Calculated properties

r2SCAN+rVV10 predicts that the reaction Mg* + F* + SiCl4(g) → MgCl* + SiFCl3(g) at a top Mg atom (originally bonded to 5 F) on MgF2(110) (1.58 nm² cell) (remark: not checked against measurements; a state may be metastable) has a ligand-uptake reaction energy of 0.31 eV.
PBEsol predicts that α-W (remark: not checked against measurements) has a square of the Drude plasma energy, (ħω_p)² of 60.7 eV².
PBEsol gives wurtzite-type Al0.67Sc0.33N with lanthanum substituted on 16.7% of the cation sites ((0001) film, εxx = εyy = +2%, single SQS cell (Al24Sc16La8N48)) (remark: not checked against measurements) a longitudinal sound velocity v33^D of 6.98 km s⁻¹.
r2SCAN with HSE06 band edges gives rhodium at the zirconium position (RhZr) in monoclinic ZrO2 in P2_1/c (at the chemical-potential limit giving the lowest formation energy, Δμ(Rh) = -0.32 eV, Δμ(Zr) = -8.68 eV (elemental references)) (remark: not checked against measurements) a charge-state -3 formation energy (EF at the VB maximum) of 11.75 eV and an E_form (EF at midgap) of 1.14 eV.
HSE06 ΔSCF on r2SCAN+rVV10 geometries predicts that an Al atom (in C4H10Al; bonded to 2 C, and to 2 N of the surface) of the adsorbed product of the step N-H* + AlEt3 → N-AlEt2* + C2H6 on AlN(10-10), with one NH2 on each top Al and one H on each top N (coverage 1.08 per nm²) (remark: its lab check passed, but had no case like this; its calibration, in a metal, may not carry over; the product may have lower forms) has an Al 2p3/2 binding energy (referenced to the vacuum level of the adsorbate-free surface, calibrated to one measured line) of 77.02 eV.
LAK on r2SCAN geometries gives an O atom (bonded to 4 In; 2.76 Å from the defect) at an O vacancy (charge 0; the missing O was bonded to 3 In and 1 Zn; nearest metals In at 1.9 Å, In at 2.0 Å, In at 2.4 Å, Zn at 2.7 Å and Ga at 3.6 Å) in amorphous mixed oxide of indium, gallium and zinc in the atomic proportions 4:1:1 (remark: such values missed their lab check; a learned potential made the glass; it may ionize in a larger cell) a ¹⁷O NMR quadrupolar coupling parameter C_Q of -2.49 MHz.
r2SCAN ΔSCF on r2SCAN+rVV10 geometries gives a Ta atom (in C8H24N4Ta; bonded to 4 N, and to N of the surface) of the adsorbed product of the step N-H* + Ta(NMe2)5 → N-Ta(NMe2)4* + HNMe2 on β-Si3N4(0001) slab terminated by 6.0 NH2 and 6.0 NH per square nanometer of surface (surface coverage 0.67 nm⁻²) (remark: not checked against measurements; the product may have lower forms; less sure for a transition metal in a compound) a core-level Ta 4f7/2 binding-energy shift (relative to Ta bonded to 5 N in gaseous Ta(NMe2)5) of -0.82 eV, an initial-state part of the Ta 4f7/2 shift (relative to Ta bonded to 5 N in gaseous Ta(NMe2)5) of -0.05 eV and a final-state (screening) part of the Ta 4f7/2 shift (relative to Ta bonded to 5 N in gaseous Ta(NMe2)5) of -0.77 eV.
r2SCAN with HSE06 band edges + a hydrogenic model with r2SCAN's band mass gives tantalum at the indium position (TaIn) in wurtzite InN in P6_3mc (μ_Ta − μ_Ta(elemental) = -3.05 eV, μ_In − μ_In(elemental) = 0 eV) (remark: an unsure finite-size correction; not checked against measurements) a charge-state +1 formation energy (EF at the VB maximum) of -1.99 eV and a charge-state 0 formation energy (EF at the VB maximum) of -1.32 eV.